First-principles data

## Cr3Si-type triniobium aluminide
PBE results
near-Fermi-level density of states (DOS, window half-width ≈ 0.4 eV): 1.267 states/eV per atom

## Ni1 Ru1 Si4 (P4/mmm)
PBE results
unit-cell edge length a: 3.891 Å
c lattice constant: 5.658 Å